Relaxed structures from a DFT study of the aqueous cleavage of the Si-H bond of SiH(GeH3)2-H (a cluster model of SiGe) by water (helped by H3PO4); 3 further explicit waters

They can include metastable forms and fragments. Learned potentials proposed many of the starting structures.

The reactants' complex (2 Ge, 19 H, 8 O, 1 P and 1 Si atoms, singlet), relaxed in B3LYP-D4 in a continuum of water:
31
pbc="F F F"
Ge 0.466 -0.509 3.352
Si -1.521 -0.572 2.019
Ge -2.014 1.546 1.03
H -2.67 -0.928 2.9
O -2.436 -0.553 -2.124
O 2.43 -0.713 -2.168
P 1.064 -0.94 -1.433
O 0.066 0.037 -2.148
O 1.224 -0.457 0.059
O 0.671 -2.371 -1.456
O -1.947 -3.134 -1.455
O 3.37 1.687 -1.969
O 1.977 2.064 0.391
H 1.295 -1.799 3.186
H 1.361 0.689 2.983
H 0.098 -0.372 4.846
H -1.427 -1.624 0.977
H -3.33 1.474 0.221
H -0.907 2.027 0.076
H -2.198 2.613 2.131
H -2.409 -1.506 -1.842
H -0.936 -0.17 -2.08
H 2.809 0.235 -2.135
H -2.203 -3.321 -0.539
H 1.482 0.503 0.197
H -2.966 -0.094 -1.454
H -0.981 -2.923 -1.409
H 2.913 1.991 -1.152
H 3.058 2.275 -2.675
H 2.457 2.195 1.225
H 1.204 2.651 0.444

The products' complex (2 Ge, 19 H, 8 O, 1 P and 1 Si atoms, singlet), relaxed in B3LYP-D4 in a continuum of water:
31
pbc="F F F"
Ge 0.733 2.997 1.24
Si 1.351 0.787 1.902
Ge 2.999 -0.192 0.46
H -2.524 -1.962 2.321
O 0.169 -2.8 1.534
O -1.475 -2.507 -0.533
P -1.429 -1.062 -1.15
O -2.368 -0.945 -2.293
O 0.087 -0.844 -1.49
O -1.816 -0.017 -0.034
O -0.06 -0.125 1.91
O 0.536 1.428 -2.608
O -1.914 1.328 -3.798
H -0.221 3.647 2.264
H 0.022 2.984 -0.128
H 1.995 3.877 1.122
H 1.904 0.821 3.286
H 2.844 -1.728 0.428
H 4.413 0.134 0.99
H 2.901 0.335 -0.983
H 0.043 -1.111 1.914
H -0.076 -3.448 2.214
H -0.861 -2.67 0.244
H -2.97 -2.182 2.895
H -1.176 0.011 0.744
H 1.08 -3.02 1.272
H 0.313 0.066 -1.905
H -0.337 1.538 -3.068
H 0.559 2.121 -1.929
H -2.542 2.015 -3.53
H -2.18 0.524 -3.291
